Computed values

With DFT (r2SCAN), we obtain for Ruddlesden-Popper SnSr2O4 (space group I4/mmm) (under 3 GPa pressure) a volume of 14.6 A^3/atom.

Calculations on V2MgO2F8 (space group C2/m) (under 1 GPa pressure) with HSE06+D3 yield an a of 8.431 Å, a unit-cell edge length b of 6.390 Å, a lattice constant c of 7.388 Å, a density ρ of 2.888 g cm⁻³, a mean nearest-neighbor separation of 1.747 Å and a shortest F–X distance (X in the first shell) of 1.795 Å.

With DFT (r2SCAN), we obtain for Ti4FeC2N3 (space group R3m) a D(E) averaged from about 0.2 eV below to about 0.2 eV above E_F of 0.183 states/eV per atom.

Calculations on CuO (space group P42/mmc) (+0.75% biaxial strain in the (110) plane) with optB86b-vdW yield a D(E) averaged from about 0.2 eV below to about 0.2 eV above E_F of 0.558 states/eV per atom, an average electron speed at the Fermi level of 2.972 10⁵ m/s, an elastic strain energy of 0.483 meV per atom and a mean biaxial stress (tension positive) of 1.008 GPa.

With DFT (r2SCAN), we obtain for Mg2LuBiO6 (space group R3) a CBM effective mass of 0.47 m_0.

Calculations on NbBiSn2O6 (space group R3) with B1WC yield a calculated energy band gap of 2.75 eV.

Calculations on AlGaCu2Se4 (space group Aem2) (biaxial ε_∥ = +2.4%, (001) plane) with DFT (r2SCAN) yield a maximum first-shell bond length around gallium of 2.517 Å and a lattice strain perpendicular to the (001) planes of -2.920 %.

With PBEsol+DMFT, we obtain for PdBaO3 (space group P6_3/mmc) a largest paramagnetic-state d-shell local moment at long times of 0.000 μ_B and an instantaneous d-shell moment (maximum over sites) of 1.109 μ_B.

With sX-LDA, we obtain for an isolated sheet of Pb2SeTe a calculated energy band gap of 1.17 eV.

Calculations on Re2Mo2SSe7 (space group Cm) with rev-vdW-DF2 yield a D(E) averaged from about 0.4 eV below to about 0.4 eV above E_F of 0.193 states/eV per atom.

With hybrid DFT (HSE06), we obtain for post-aragonite BaCO3 (remark: doubtful) a harmonic average of the effective mass of holes over crystal directions of 2.133 m_0.

Calculations on IrRuMoO6 (space group P-3m1) (P-3m1 chemical order, 0% hetero-pairs) with optPBE-vdW (remark: doubtful: it includes the strain energy of another functional's geometry) yield a ΔE vs. P3m1 order of -0.580 meV per atom.

With r2SCAN+D3(BJ)-ATM, we obtain for CH3N3O2Se (space group P-1) (remark: doubtful) a CBM effective mass of 3.44 m_0.

Calculations on Pb5Sn2Si (space group Pmm2) with MGGAC yield a D(E) averaged from about 0.2 eV below to about 0.2 eV above E_F of 0.168 states/eV per atom.

Calculations on Ni7W (space group P-6m2) with MACE-MPA-0 (machine-learned potential) yield a bulk modulus B_0 of 225 GPa.

With PBEsol+D3(BJ), we obtain for PbHgBa (space group P6_3/mmc) a D(E) averaged from about 0.2 eV below to about 0.2 eV above E_F of 0.194 states/eV per atom.